First-principles data

compound & symmetry & method & result \\
\hline
HfTaC2 & #166 & isotropic Eliashberg theory in r²SCAN & isotropic Migdal–Eliashberg critical temperature 3.6 K \\
ScVIr5P2 & #123 & DFT (PBEsol) & average volume per atom 14.2 Å^3/atom \\